{"compound": "Hf1 N5 Ti5", "space_group": "P-1", "method": "DFT-r2SCAN", "density of states N(E) averaged over approximately E_F ± 0.4 eV [states/eV per atom]": 0.460}
{"compound": "Na2Pd3O4", "space_group": "Immm", "system": "Ga substituting for Pd (site 2 of 2), 1 in 12", "method": "DFT-PBEsol", "remark": "doubtful", "net magnetic moment of the simulation cell (spin only) [Bohr magnetons]": 0.492, "largest single-site spin moment (m_max) [Bohr magnetons]": 0.091}
{"compound": "(010) Au3 La3 Y2 surface", "space_group": "Immm", "system": "t_film = 8.0 Å", "method": "PET-OMAD-S (machine-learned potential)", "specific surface energy [J m-2]": 0.69}
{"compound": "In4 Sn5", "space_group": "I4/mmm", "method": "DFT-r2SCAN", "remark": "doubtful", "density of states N(E) averaged over approximately E_F ± 0.4 eV [states/eV per atom]": 0.447}